With r²SCAN, we obtain for one additional F atom incorporated in an amorphous Ti42C17N41 matrix (not ZPE-corrected, mean across cells) (remark: not checked against measurements; a site's energy may be too low, if the glass itself settled; a cell of the glass isn't fully settled; the settled glass's own saddles weren't calculated, which makes the barrier unsure; a most stable site has a host atom moved to another place, and a lower one may have been missed; the glass itself settled at a site, which makes this unsure; for H in metallic glasses such barriers are mostly above the measured ones; a learned potential made the glass) a diffusion activation energy ED of 2.65 eV.